We ran r2SCAN+U on 3R-silver nickel oxide (R-3m) and found that its V$_{zz}$(O) is 1.80 ×10²¹ V/m², its EFG asymmetry (O) is 0.00, its O quadrupolar coupling constant C$_Q$ (absolute value) is 1.11 MHz and its highest NQR transition frequency for O is 0.334 MHz.